DFT results

Calculations on FeCoB (space group Fmmm) (+0.8% biaxial strain parallel to (100)) with PBEsol yield a longest Co–X distance (X = first-shell neighbor) of 2.681 Å and a strain component in the direction normal to (100) of -0.681 %.

With r2SCAN, we obtain for Ag₂AlGaS₄ (space group I4̄) a C13 of 60.44 GPa, a C33 of 80.94 GPa and a C44 of 24.16 GPa.

Calculations on Cd3ZnTe2Se2 (space group Pm) (-0.75% biaxial strain in the (001) plane) with PBE+D4 yield a hole conductivity effective mass (directional harmonic mean) of 0.160 m₀.

Calculations on yttrium niobate (space group Cmmm) with PBE yield a hole conductivity effective mass (directional harmonic mean) of 2.321 m₀.

Calculations on HfZrSn₂S₈ (space group C2/m) (-0.5% [010] uniaxial strain) with MACE-MPA-0+D3(BJ) (machine-learned potential) yield a strain-induced change in total energy of 0.140 meV/atom and a uniaxial stress (tension positive) of -0.392 GPa.

Calculations on CsRbCl2 (space group P4/mmm) (+2% biaxial strain in the (001) plane, other dimensions held) with PBE+D3(BJ) yield a theoretical Eg of 4.7 eV.

Calculations on GeBiSb₃Se₇ (space group P3m1) with rVV10 yield a V/N of 28 Å³/atom.

Calculations on LuFe₄C₄ (space group P4₂/n) with PBE yield a largest single-site spin moment (m_max) of 0.000 μ_B.